Computed values

Task: estimate the r²SCAN result for NbMo5N6 (space group C2/m) (-3% uniaxial strain along [001]).
Answer: calculated energy gap 0.00 eV

Task: estimate the PBEsol result for Ba2SrTi3O9 (space group Cmmm) (+1.6% uniaxial strain along [100]).
Answer: calculated energy gap 1.72 eV